rutile tin dioxide (P4<sub>2</sub>/mnm), gold at the tin position (AuSn), charge -1, spin 1, about D2h symmetry, nucleus: Sn with 6 O at 2.02 to 2.08 Å, 3.2 Å from the atom with the most spin, mean of 2 alike by DD-PBE0 on HSE06 geometries (remark: the ground state is unsure; the isotropic part lacks core polarization) => isotropic ¹¹⁹Sn hyperfine coupling constant A<sub>iso</sub> 79.3 MHz, ¹¹⁹Sn dipolar hyperfine coupling T (A∥ = a<sub>iso</sub> + 2T) -3.71 MHz